crystal, symmetry, case, measured, theory, remark, result
SrCaNBr, "P-3m1, #164", -, -, PET-OMat-S (machine-learned potential), -, lowest ω_opt(Γ) (< 0 if imaginary) 50.04 cm^-1
BSi2As, I-42d, +0.75% biaxial strain in the (001) plane, -, PBEsol, without LO-TO splitting, maximum zone-center phonon frequency (no LO-TO splitting) 734 cm^-1
Zr4CN3, "Pmmm, #47", -, -, optB88-vdW, -, V/N 12.4 Å³ per atom
β-selenious anhydride, "Pmc2_1, #26", -1.6% equibiaxial strain in (001), -, r2SCAN+D3(BJ), -, maximum first-shell bond length around oxygen 1.800 angstrom
LaYSc2Au4Al4, "C2/m, #12", fixed LaYSc2Au4Ga4 cell, -, r2SCAN+SOC, -, density of states N(E) averaged over approximately EF ± 0.4 eV 0.460 states/eV per atom
Al5N2As3, "Imm2, #44", -, -, PBEsol, -, compression modulus 103 GPa
ordered Cs0.5K0.5InPb, "P4mm, #99", -, -, PBEsol, -, unit-cell parameter a 4.926 angstrom; unit-cell parameter c 9.120 angstrom; density 6.124 g/cm^3; avg. NN distance rNN 3.284 angstrom
wurtzite zinc monoselenide, "P6_3mc, #186", -1% equibiaxial strain in (11-20), "unstrained ZnSe (wurtzite, P63mc): band gap 2.8 eV (0 K, direct)", GW (G₀W₀@HSE06), -, computed minimum vertical band gap 3.008 eV
Ga4P3As, P3m1, -, -, N12-SX, -, computed minimum vertical band gap 1.951 eV
beryllium telluride (BeTe), "F-43m, #216", -, -, PBEsol, -, V/N 22.1 Å³ per atom
Co2NiIn3, "P4/mmm, #123", -, -, BLYP, -, density of states N(E) averaged over approximately EF ± 0.4 eV 0.720 states/eV per atom; spin polarization near the Fermi level -14.34 %; largest single-site spin moment (m_max) 0.615 Bohr magnetons
ordered GaP0.2As0.8, "I-4m2, #119", -, -, r2SCAN, without LO-TO splitting, maximum zone-center phonon frequency (no LO-TO splitting) 357 cm^-1